Calculated properties

With MS-PBEl, we obtain for a Pd dopant on a Pt site (Pd_{Pt}) in BaPt2Al2 (I4/mmm) (with 25% palladium) a N(E) within ~0.4 eV of EF of 0.469 states/eV per atom.
Calculations on a neutral Zn vacancy (3-fold site) in MgScZn3 (P21/m) (40-atom cell) with DFT-PBEsol yield a N(E) within ~0.4 eV of EF of 0.552 states/eV per atom.
Calculations on a Nb dopant on a vanadium site (Nb_{V}) (site 2 of 3) in V5Pd (C2/m) (1 out of 20) with DFT-HSE06 yield a N(E) within ~0.4 eV of EF of 0.668 states/eV per atom.
With HISS, we obtain for ordered Hf0.25Ti1.75N (Imm2) a N(E) within ~0.4 eV of EF of 0.339 states/eV per atom.
With DFT-r2SCAN, we obtain for Pb4S7O (R3) a N(E) within ~0.4 eV of EF of 0.449 states/eV per atom.
Calculations on a Mn dopant on a Co site (Mn_{Co}) in PdCoO2 delafossite (1 out of 7) with DFT-PBEsol yield a N(E) within ~0.4 eV of EF of 0.385 states/eV per atom, an electron spin polarization in an energy window around EF of -14.45 %, a total magnetic moment per cell of 2.485 μ_B and a largest atomic spin magnetic moment of 2.365 μ_B.
With DFT-r2SCAN, we obtain for Li substituting for Mn in MnCo2Ge (Fm-3m) (1 in 8) a N(E) within ~0.4 eV of EF of 0.441 states/eV per atom, an electron spin polarization in an energy window around EF of 41.10 %, a total magnetic moment per cell of 34.52 μ_B and a largest atomic spin magnetic moment of 3.202 μ_B.
With r2SCAN+D3(BJ)-ATM, we obtain for a Ga dopant on a Zn site (Ga_{Zn}) (site 2 of 2) in CaAu6Zn6 (C2/m) (1 out of 12) a N(E) within ~0.4 eV of EF of 0.273 states/eV per atom.
With MGGAC, we obtain for a neutral Sc vacancy (V_{Sc}) (next to 3 As and 3 S) in Sc6As3SeS2 (C2/m) (supercell of 36 atoms) a N(E) within ~0.4 eV of EF of 0.306 states/eV per atom.
Calculations on neutral B in an interstitial position (B_{i}) in HfTi2AlN (Cmcm) (supercell of 30 atoms) with DFT-PBEsol yield a N(E) within ~0.4 eV of EF of 0.544 states/eV per atom.
Calculations on Fe4CoPt (P2/m) with DFT (LDA) yield a N(E) within ~0.4 eV of EF of 0.960 states/eV per atom, an electron spin polarization in an energy window around EF of -54.84 % and a largest atomic spin magnetic moment of 2.629 μ_B.
With DFT-PBEsol, we obtain for a Ta dopant on a Zr site (Ta_{Zr}) in Zr4NbGa3 (I4/mcm) (with 4.17% tantalum) a N(E) within ~0.4 eV of EF of 0.940 states/eV per atom.
With rVV10, we obtain for a Sb dopant on a S site (Sb_{S}) (site 1 of 7) in Mo2V2S7Se (P1) (1 out of 14) a N(E) within ~0.4 eV of EF of 0.586 states/eV per atom.
With DFT-r2SCAN, we obtain for a neutral W-on-Ti antisite defect (W_{Ti}) (14-fold site) in Ti3W (Cmcm) (supercell of 32 atoms) a N(E) within ~0.4 eV of EF of 1.379 states/eV per atom.
With DFT-PBEsol, we obtain for neutral C in an interstitial position (C_{i}) in SrAgSi (P63/mmc) (supercell of 24 atoms) a N(E) within ~0.4 eV of EF of 0.615 states/eV per atom.
Calculations on Ba3MgY3Se8 (R-3m) with mTASK yield a N(E) within ~0.4 eV of EF of 0.210 states/eV per atom.